[r2SCAN+rVV10] Au3 Hf1 (Pmmn): E_f = -0.52 eV per atom
[PET-OMat (a learned potential that was trained on PBE), at its own relaxed structure and not DFT's] La5 Si3 (I4/mcm): E_f = -0.60 eV per atom
[r2SCAN+D4] YbAl2 (Fd-3m): E_f = -0.49 eV per atom
[optB86b-vdW] tephroite (manganese(II) orthosilicate): E_f = -2.08 eV per atom; vs observed: formation enthalpy -1730.5 kJ/mol, or -2.5622 eV/atom (298 K)
[AM05] alpha-moly disilicide (I4/mmm): E_f = -0.66 eV per atom; vs observed: formation enthalpy -134 kJ/mol (298 K)
[DFT-PBEsol] Ba2ZnSi2O7 (C2/c): E_f = -2.82 eV per atom
[BEEF-vdW, with its ensemble's spread] AlI3 (aluminum triiodide) (P21/c): E_f = -0.69 eV per atom; vs observed: formation enthalpy -302.9 kJ/mol (polycrystal, 298.15 K, solution calorimetry)
[vdW-DF-cx] strontium dicarbide-I: E_f = -0.03 eV per atom; vs observed: formation enthalpy -84.5 kJ/mol (tetragonal, 298 K)
[r2SCAN+D3] Ge3 Ta5 (I4/mcm): E_f = -0.45 eV per atom
[r2SCAN, corrected for spin-orbit coupling] scheelite-type hafnium germanate: E_f = -2.82 eV per atom
[BEEF-vdW] cubic zirconium monocarbide: E_f = -0.85 eV per atom; vs observed: formation enthalpy -48.5 kcal/mol (298 K)
[HSEsol] B2 cobalt monoaluminide: E_f = -0.53 eV per atom; vs observed: formation enthalpy -108 kJ/mol